Computed values

1. Mn3CoSi4 in R3, No. 146, neutral Co-site vacancy: r2SCAN change in net spin moment caused by a single vacancy -1.49 μ_B
2. AgAlTeSe in I2_12_12_1, No. 24, neutral Te-site vacancy: r2SCAN+rVV10 change in net spin moment caused by a single vacancy 0.00 μ_B
3. Ag2SnTe3 in Imm2, No. 44, neutral Te-site vacancy: r2SCAN+rVV10 change in net spin moment caused by a single vacancy 0.00 μ_B
4. Cu2MgGeTe4 in I-42m, No. 121, neutral Te-site vacancy: r2SCAN change in net spin moment caused by a single vacancy 0.00 μ_B
5. chalcopyrite-type zinc tin antimonide, neutral Zn-site vacancy: r2SCAN change in net spin moment caused by a single vacancy 0.00 μ_B
6. wurtzite-stannite Li2CdGeS4, neutral S-site vacancy: r2SCAN+rVV10 change in net spin moment caused by a single vacancy 0.00 μ_B
7. GeSe2 in Fdd2, neutral Ge vacancy: r2SCAN+rVV10 change in net spin moment caused by a single vacancy 0.00 μ_B
8. La2Pt4AlSi3 in P-4m2, No. 115, neutral La-site vacancy: r2SCAN change in net spin moment caused by a single vacancy 0.00 μ_B
9. ZrPd2 in I4/mmm, No. 139, neutral Pd-site vacancy: r2SCAN change in net spin moment caused by a single vacancy 0.00 μ_B
10. forsterite (dimagnesium silicate), neutral O-site vacancy: r2SCAN change in net spin moment caused by a single vacancy 0.00 μ_B
11. Lu3Pd in Pnma, No. 62, neutral Pd-site vacancy: r2SCAN change in net spin moment caused by a single vacancy 0.90 μ_B
12. 3C-SrIrO3, neutral O-site vacancy: r2SCAN change in net spin moment caused by a single vacancy -0.02 μ_B